crystal & symmetry & method & remark & energy of mixing ΔE_mix (reference states: Ti2N2O and Ti2N2S, both in space group Cmc21) [meV atom⁻¹] \\
\hline
Ti4N4SO & Cm & r²SCAN+D3(BJ) & doubtful: it includes the strain energy of another functional's geometry & -1.910 \\